Task: estimate the LAK result for Cd3SbI3 [#6] (remark: doubtful: it includes the strain energy of another functional's geometry).
Answer: ΔH_f -0.69 eV/atom

Q: What does vdW-DF-cx give for thiophosphoryl trifluoride [#31] (under 4 GPa)?
A: The hole effective mass (harmonic mean over directions) is 1.605 m₀.

Task: estimate the r²SCAN result for KLaHf2O6 [Amm2].
Answer: hole effective mass (harmonic mean over directions) 1.368 m₀

Q: What does r²SCAN give for Ca2LaPt2PdGe3 [#38]?
A: The volume is 20.3 Å³/atom.